First-principles data

The (100) surface of PdZrSb2 [P4/nmm] (4.2 Å film) was studied in HSE12s+SOC (remark: doubtful: it includes the strain energy of another functional's geometry), where its surface energy equals 0.78 J/m2.

Within r2SCAN meta-GGA, the (11-20) surface of Ta2MoN3 [P-6m2] (4.4 Å film) is found to have a surface energy of 2.90 J/m2.

A (100) slab of Y₂Sc₂AlN₅ [No. 12] (14.1 Å thick layer) was studied in DFT-LDA (remark: doubtful: it includes the strain energy of another functional's geometry), where its surface energy equals 3.02 J/m2.

Within PBEsol+D4+SOC, a (100) slab of tetragonal perovskite cesium strontium chloride (7.8 Å thick layer) is found to have a surface energy of 0.28 J/m2.

A (100) slab of LaYO₂Te [No. 107] (8.0 Å thick layer) was studied in DFT (PBEsol), where its surface energy equals 0.93 J/m2.

Within WC, a (001) slab of V₃Ru [No. 63] (6.3 Å thick layer) (remark: doubtful: it includes the strain energy of another functional's geometry) is found to have a surface energy of 3.26 J/m2.

Within HSE06 hybrid DFT, the (11-20) surface of BaCaAg2Zn2 [P-3m1] (9.3 Å film) (remark: doubtful: it includes the strain energy of another functional's geometry) is found to have a surface energy of 0.65 J/m2.

Within DFT (PBEsol), a (101̄1) slab of Nb₇Rh₆ [No. 166] (13.3 Å thick layer) is found to have a surface energy of 2.76 J/m2.

A (100) slab of TiCu₃ [No. 59] (8.5 Å thick layer) was studied in DFT (PBEsol), where its surface energy equals 2.01 J/m2.

The (11-20) surface of Rb2O [R-3m] (8.3 Å film) was studied in AM05, where its surface energy equals 0.29 J/m2.

A (110) slab of FePtCu₂ [No. 99] (5.7 Å thick layer) was studied in HSE06 hybrid DFT (remark: doubtful: it includes the strain energy of another functional's geometry), where its surface energy equals 1.69 J/m2.

Within DFT (PBEsol), a (100) slab of Sc₂Pd₂Sn [No. 127] (7.5 Å thick layer) is found to have a surface energy of 1.53 J/m2.